At the OFR2 level, BaRh<sub>2</sub>B<sub>2</sub> (I4/mmm) shows a near-Fermi-level density of states (DOS, window half-width ≈ 0.2 eV) of 0.249 states/eV per atom.
According to HSE06 hybrid DFT, MgZnCdO<sub>3</sub> (P1) has a ΔE<sub>f</sub> of -1.74 eV atom⁻¹.
According to LMBJ, LiHgI<sub>3</sub> (C2/m) has a calculated E<sub>g</sub> of 2.21 eV.
According to DFT-LDA, V<sub>3</sub>PdN (Pm-3m) has a near-Fermi-level density of states (DOS, window half-width ≈ 0.2 eV) of 0.955 states/eV per atom.